* LaTaO4 in Cmc21, Y substituting for Ta, 1 in 4: hybrid DFT (HSE06) theoretical widest band gap in the vicinity of the Fermi level 5.091 eV, theoretical energy gap between occupied and unoccupied states 5.091 eV
* In₂Pd₂Zn(100) in P4/mbm, 10.3 Å thick: hybrid DFT (HSE06) (remark: doubtful: it includes the strain energy of another functional's geometry) surface energy per unit area 1.36 J m⁻²
* Ag12CuIn3 in P4/mmm, neutral In interstitial, 32-atom cell: r2SCAN+rVV10 N(E) within ~0.4 eV of EF 0.275 states/eV per atom
* CaSn₂Te₃ in Immm: DFT (r2SCAN) theoretical smallest direct gap 0.844 eV
* kesterite Cu₂GeTe₄Zn, Pt at the Zn position (Pt_Zn), substitution level 1/4: AM05 (remark: doubtful: it includes the strain energy of another functional's geometry) energy of substitution 0.81 eV
* La₄Pt₄Sr(100) in I4/m, 4.8 Å thick: DFT (r2SCAN) surface energy per unit area 0.73 J m⁻²
* Nb2O3 in C2/c: DFT (PBEsol) N(E) within ~0.4 eV of EF 0.276 states/eV per atom
* RuAl6Si2 in P-62m, (10-10) surface, 5.8 Å film: DFT (r2SCAN) theoretical electronic band gap 0.00 eV